{"formula": "gaseous N(OH)", "case": "name: hydroxonitrogen", "xc": "ωB97M-V//ωB97X-D3(BJ)", "remark": "the singlet is spin-contaminated, so the true gap may differ much", "triplet-to-singlet electronic energy change [eV]": 0.44}
{"formula": "model native oxide of W: a-WO3, 4.1 OH nm⁻²", "case": "bis(ethylcyclopentadienyl)ruthenium adsorbed, 1.46 nm² cell", "xc": "r2SCAN+rVV10", "remark": "one patch of a glass that a learned potential made", "shortest distance from the molecule's Ru to the surface's H [Å]": 2.38, "Q_Bader(adsorbate) [e]": 0.17}
{"formula": "Cd + Os system (two neutral atoms in free space)", "case": "lowest electronic state found, head-on collision, by centre-of-mass energy", "xc": "scalar-relativistic r2SCAN", "remark": "not checked against measurements", "internuclear separation at closest approach for E = 300 eV [Å]": 0.980, "internuclear separation at closest approach for E = 1000 eV [Å]": 0.741, "internuclear separation at closest approach for E = 3000 eV [Å]": 0.545}
{"formula": "gas-phase reaction BH2(OEt) → BH(OEt) + H", "xc": "a collision-limit estimate on PBE0-D3(BJ)", "remark": "not checked against measurements", "maximum possible log10 k∞ at 200 °C, k∞ in s⁻¹": -29.2, "maximum possible log10 k∞ at 300 °C, k∞ in s⁻¹": -21.1, "maximum possible log10 k∞ at 400 °C, k∞ in s⁻¹": -15.5}
{"formula": "gaseous HfCp2Me2", "case": "name: bis(cyclopentadienyl)dimethylhafnium", "xc": "binary-encounter-Bethe (BEB) theory on Hartree-Fock orbitals with an ωB97M-V threshold", "remark": "not checked against measurements; its ionization threshold is unsure; Hartree-Fock's electronic state may differ from DFT's", "10 eV total electron ionisation (EI) cross-section [Å²]": 0.562, "12 eV total electron ionisation (EI) cross-section [Å²]": 2.51, "15 eV total electron ionisation (EI) cross-section [Å²]": 5.55, "20 eV total electron ionisation (EI) cross-section [Å²]": 12.3, "30 eV total electron ionisation (EI) cross-section [Å²]": 22.1, "50 eV total electron ionisation (EI) cross-section [Å²]": 30.0}
{"formula": "gas-phase reaction Li(NEtMe) → LiH + MeN=CHMe", "xc": "transition-state theory on r2SCAN-D4//PBE0-D3(BJ)", "remark": "not checked against measurements; the saddle lies below the separated products", "log10 of the first-order rate coefficient at the high-pressure limit, in s⁻¹, at 200 °C": 2.3, "log10 of the first-order rate coefficient at the high-pressure limit, in s⁻¹, at 300 °C": 4.9, "log10 of the first-order rate coefficient at the high-pressure limit, in s⁻¹, at 400 °C": 6.8}
{"formula": "dissociation of adsorbed CH3CH2CH3 into CH3CH2CH2* and H* on Si-terminated t-WSi2(112) (tetragonal)", "xc": "harmonic transition-state theory on RPBE//rev-vdW-DF2", "log10(k_rev/s⁻¹) at 300 °C, per site at unit coverages": -6.7, "common logarithm of the reaction probability per molecule striking the surface from the gas at 300 °C": -18.2}
{"formula": "atomic Ru adsorbed on Ru(0001) precovered with 3.9 C per nm²", "case": "1.02 nm² cell", "xc": "rev-vdW-DF2", "remark": "the search may have missed a lower arrangement of the layer", "shortest ruthenium-ruthenium bond from adsorbate to surface [Å]": 2.47}
{"formula": "monoclinic HfO2(010) sandwiched between TiN(001) electrodes with an excess of 7.5 O atoms/nm²", "case": "added Si atom (bonded to 5 O at 1.71 to 1.78 Å; 3.4 Å into the monoclinic HfO2(010) from the electrode's outer plane) at Si on Hf's site (3.4 Å into the monoclinic HfO2(010) from the electrode's outer plane) in a stack", "xc": "LAK ΔSCF on r2SCAN geometries", "remark": "atoms' shifts narrowly missed their lab check; one small model of the interface; the oxide's binding energies are probably too high", "Si 2p core-electron binding energy (CEBE) from the Fermi level, with one-line calibration to experiment [eV]": 103.10}
{"formula": "Si0.5Ge0.5(100)-(2×1), with one H on each dimer atom, after adsorbing 3.3 HF per nm²", "case": "reaction HF(g) → HF(surface, split or whole), 1.23 nm² cell", "xc": "RPBE//r2SCAN+rVV10", "remark": "r2SCAN+rVV10 missed its lab check on metals; a rebuilt layer, which a real surface needn't reach; one random arrangement of the alloy", "avg. reaction energy, zero to current coverage [eV]": -0.83, "average reaction energy from 2.4 per nm² to this coverage [eV]": -0.32}
{"formula": "hexagonal VSi2", "sg": "P6222, No. 180", "case": "silicon vacancy defect (Va_Si)", "xc": "RPBE", "remark": "the same calculation in r2SCAN missed its lab check on diffusion in compounds", "effective formation energy at 300 °C and exact stoichiometry [eV]": 1.92}
{"formula": "anatase-type TiO2 doped with 2 Ti-site Sb and 2 O-site N per 8 formula units", "case": "lowest arrangement found, stress-free, space group Pm, the ideal anatase cell's axes a ≤ b", "xc": "GGA-PBEsol", "remark": "not checked against measurements; functionals disagree on whether it's polar; includes local shifts around the defects", "mean polar off-centring of titanium along the a axis [Å]": 0.000, "mean polar displacement Δ_Ti along b [Å]": 0.004, "average Ti polar off-centering along c [Å]": 0.039}
{"formula": "one Ti atom on unsupported 1T-PtSe2 monolayer with one missing Pt atom", "case": "where it lands from above, in a periodic sheet of 47 atoms", "xc": "HSE06+rVV10 on r2SCAN+rVV10 geometries", "HOMO level, with the atom-side vacuum level as zero [eV]": -6.03, "LUMO energy relative to the vacuum level on the atom's side [eV]": -4.34}
{"formula": "α-cristobalite SiO2(101) with 4.9 single silanols per nm²", "case": "reaction O-SiH2(NEt2)* + OH → O-SiH(NEt2)* + H2O (hydrogen abstraction by a radical; following O-H* + SiH2(NEt2)2 → O-SiH2(NEt2)* + HNEt2; the grafted Si is bonded to one O of the surface), 1.63 nm² cell", "xc": "HSE06-D3(BJ)//r2SCAN+rVV10 with a ωB97M-V cluster correction", "remark": "not checked against measurements; no saddle was found", "effective barrier with desorption included (largest climb from any state to a later one along the reaction path) [eV]": 0.57}
{"formula": "Zr-site Re in free-standing 1T-ZrSe2 single layer", "xc": "HSE", "remark": "a hybrid suits the metal reservoir poorly; a lower bound, as the guest's own compounds aren't counted; not checked against measurements", "formation energy of the neutral defect (Zr-rich, Re from hcp Re) [eV]": 4.50, "formation energy of the neutral defect (Se-rich, Re from hcp Re) [eV]": -0.21}
{"formula": "polar orthorhombic (Pca21) Hf0.5Zr0.5O2 with Yb on 6.25% of the cation sites and compensating vacancies on 1.56% of the O sites", "case": "stress-free, one quasi-random Hf15Zr15Yb2O63 cell", "xc": "r2SCAN+rVV10", "remark": "not checked against measurements", "lattice constant a [Å]": 5.257, "cell parameter b [Å]": 5.051, "unit-cell dimension along the c axis [Å]": 5.087}